Simulation summary

Si7Ge (space group P-43m) by PBE → longitudinal sound velocity vl (polycrystalline) 7.872 km/s, vt (polycrystal) 4.757 km/s, Debye characteristic temperature from elastic data 569.0 K